According to HISS, Sr3Cu4Al2 (110) (C2/m) (8.0 Å film) has a near-Fermi-level density of states (DOS, window half-width ≈ 0.2 eV) of 0.541 states/eV per atom.
According to DFT-PBEsol, Sc2HfRu3 (P4/mmm) has a near-Fermi-level density of states (DOS, window half-width ≈ 0.2 eV) of 0.616 states/eV per atom, a Voigt–Reuss–Hill shear modulus of 77.96 GPa, a VRH Young's modulus of 203.5 GPa, an elastic constant C11 of 321.2 GPa, an elastic constant C12 of 106.8 GPa and an elastic constant C13 of 101.6 GPa.
According to DFT-r2SCAN, V8Mo3 (100) (C2/m) (10.7 Å film) has a near-Fermi-level density of states (DOS, window half-width ≈ 0.2 eV) of 1.176 states/eV per atom.
According to BLYP, HfTi2C (100) (Cmmm) (6.9 Å film) has a near-Fermi-level density of states (DOS, window half-width ≈ 0.2 eV) of 1.110 states/eV per atom.
According to HISS, CrRh8 (I4/mmm) has a near-Fermi-level density of states (DOS, window half-width ≈ 0.2 eV) of 0.575 states/eV per atom.
According to DFT-PBEsol, LaNiSnSi (001) (Cmcm) (4.3 Å film) has a near-Fermi-level density of states (DOS, window half-width ≈ 0.2 eV) of 1.081 states/eV per atom.
According to DFT (LDA), BaInGa2Ge (C2) has a near-Fermi-level density of states (DOS, window half-width ≈ 0.2 eV) of 0.305 states/eV per atom.
At the DFT-PBEsol level, Nb4Ru5Co (C2/m) shows a near-Fermi-level density of states (DOS, window half-width ≈ 0.2 eV) of 0.606 states/eV per atom, a Voigt–Reuss–Hill shear modulus of 96.18 GPa, a VRH Young's modulus of 256.9 GPa, a VRH Poisson's ratio of 0.335, a longitudinal acoustic velocity (polycrystalline average) of 6.074 km/s and a polycrystalline shear wave velocity of 3.023 km/s.